Simulation summary

[r2SCAN with HSE06 band edges] SrCa₃Hf₄O₁₂ in Pm, lithium dopant on a strontium site (LiSr), optimal growth conditions for forming the defect (remark: further charges may be stable): formation energy with Fermi level at valence band top (charge +1) = 1.63 eV, formation energy with Fermi level at valence band top (charge 0) = 1.92 eV, formation energy with Fermi level at valence band top (charge -1) = 2.83 eV
[r2SCAN with HSE06 band edges] chalcopyrite AgGaSe₂ in I4̄2d, magnesium dopant on a gallium site (MgGa), optimal growth conditions for forming the defect (remark: further charges may be stable): formation energy with Fermi level at valence band top (charge +1) = 1.52 eV, formation energy with Fermi level at valence band top (charge -1) = 0.97 eV